tetragonal (P42/nmc) phase of Hf0.5Zr0.5O2 doped with Sr on 3.12% of cation sites, with 1.56% of the O sites vacant for charge compensation, εxx = εyy = -2% referred to the polar phase's (111) plane, this phase's own lowest-energy orientation, one SQS realization, Zr16Hf15SrO63 by HSE06 on r2SCAN+rVV10 geometries (remark: not checked against measurements; the tetragonal cell is distorted, and is tetragonal only on average) => calculated band gap (counting any defect levels) 5.47 eV
polar orthorhombic (Pca21) Hf0.5Zr0.5O2 with Mg on 6.25% of the cation sites and compensating vacancies on 3.12% of the O sites, clamped to the polar phase's (001) plane at 0% biaxial strain, in its own lowest orientation, one quasi-random Hf15Zr15Mg2O62 cell by HSE06 on r2SCAN+rVV10 geometries (remark: not checked against measurements) => calculated band gap (counting any defect levels) 5.38 eV
beryllium and silicon co-doped AlN, rocksalt phase, at 8.33% and 8.33% of the cation sites, respectively, fully relaxed, single Al40Be4Si4N48 SQS by LDA (remark: the same calculation in HSE06 missed its lab check) => calculated band gap (counting any defect levels) 3.84 eV
N/H anion-codoped Pca21 HfO2, N on 1.56% and H on 1.56% of the anion sublattice, variable-cell relaxation to zero stress, Hf32O62NH supercell by r2SCAN (remark: not checked against measurements) => calculated band gap (counting any defect levels) 4.46 eV